Simulation summary

1. trigonal Al₃Ni₂ (P3̄m1), P trapped at a vacancy of Al, the lowest of the inequivalent Al sites, P next to 5 Ni and 6 Al, including the vacancy's formation, P taken from P2 gas, removed Al referred to the pure element: PBEsol on rescaled r2SCAN geometries (remark: not checked against measurements) solution energy E_sol excluding zero-point energy -0.84 eV, dissolution energy with r2SCAN zero-point correction -0.82 eV